First-principles data

We ran PBEsol on HSE06 geometries on the H(i)-Ca(Hf) associate in monoclinic hafnium dioxide (charge 0, spin 1/2, about C1 symmetry, nucleus: Hf with 7 O at 2.04 to 2.24 Å, 3.45 Å from the atom with the most spin, mean of 2 alike) (remark: this charge is never the stable one) and found that its site spin magnetisation (Voronoi-cell integration) is -0.003 electrons.
When a Mo(i) center in 4H-carborundum (4H polytype, charge +3, spin 3/2, about C3v symmetry, nucleus: Si with 4 C at 1.76 to 2.06 Å and 1 Mo at 2.27 Å, 2.27 Å from the atom with the most spin, mean of 3 alike) is calculated with DD-PBE0 on HSE06 geometries (remark: the ground state is unsure), the site spin magnetisation (Voronoi-cell integration) is 0.058 electrons.